CoO (P63mc), (10-10) facet, thickness t = 4.7 Å | DFT (r2SCAN) (remark: not the ground state; doubtful) | work function: 5.41 eV; vs experimental value: CoO (Fm-3m): work function 4.6 eV (photoemission spectroscopy)
Ca2PtP, (010) film, about 9 Å thick (on the ordered crystal's own axes) | DFT-PBEsol | work function: 2.94 eV
Ga2NiRuLa (P4/nmm), (100) facet, thickness t = 4.3 Å | r²SCAN+rVV10 | work function: 3.11 eV
Zn4Ag (I4/m), (110) facet, thickness t = 8.7 Å | r²SCAN+D3(BJ)-ATM | work function: 4.23 eV
MnCoPtGa (F-43m), (110) surface, 8.4 Å film | DFT-PBEsol | work function: 4.82 eV
V3P (I-4), (110) facet, thickness t = 13.1 Å | optB88-vdW | work function: 4.18 eV
corundum-type V2O3 (R-3c), (10-11) surface, 4.0 Å film | DFT-PBEsol (remark: doubtful) | work function: 4.26 eV; vs experimental value: V2O3 (R-3c): work function 4.9 eV (photoemission spectroscopy)
SnRh2Y3 (P4/mmm), (101) facet, thickness t = 9.7 Å | DFT-PBEsol | work function: 3.36 eV
Fe2Co2Pd (I4/mmm), (110) surface, 7.9 Å film | DFT (r2SCAN) | work function: 4.67 eV
RuRh4Al5 (P4/mmm), (101) surface, 11.7 Å film | vdW-DF-cx | work function: 4.10 eV
Sr8Ag (I4/mmm), (001) surface, 4.4 Å film | HISS | work function: 2.56 eV
ordered Sn0.5Ge0.5 (P63/mmc), (0001) facet, 14.1-Å-thick slab passivated with hydrogen | optB88-vdW | work function: 4.33 eV
RuHf2Si2 (P4/mbm), (100) facet, thickness t = 15.6 Å | DFT-PBEsol | work function: 4.17 eV
Al3Cu7 (C2/m), (100) facet, thickness t = 12.8 Å | HISS | work function: 4.25 eV
Ni2Y3Si2 (Immm), (010) facet, thickness t = 10.1 Å | hybrid DFT (HSE06) | work function: 3.64 eV
IrSrBN (P4/nmm), (100) facet, thickness t = 5.6 Å | DFT-PBEsol | work function: 3.68 eV
Mo8Ru (I4/mmm), (110) surface, 6.6 Å film | hybrid DFT (HSE06) | work function: 4.81 eV
Al2CuRu3 (P-3m1), (10-10) facet, thickness t = 7.3 Å | r²SCAN+D3(BJ)-ATM | work function: 4.75 eV
Ni5Co (P-6m2), (11-20) facet, thickness t = 7.3 Å | DFT (r2SCAN) | work function: 4.26 eV
3R-InAgO2, (10-10) facet, thickness t = 3.8 Å | WC | work function: 5.22 eV
IrFeB, (100) slab, thickness: approx. 8 Å, indexing: ordered cell, substitution: Co for outermost Fe | DFT-PBEsol | work function: 5.10 eV
Ga2CuPtCa (I-4m2), (100) facet, thickness t = 4.1 Å | vdW-DF-cx | work function: 3.51 eV
Sc2NiAl4Si2, (001) film, about 9 Å thick (on the ordered crystal's own axes), with Lu for the outermost Sc | TM (remark: doubtful: the cell isn't fully relaxed) | work function: 2.91 eV
Co6ScGe6 (P6/mmm), (10-11) facet, thickness t = 7.5 Å | hybrid DFT (HSE06) | work function: 5.03 eV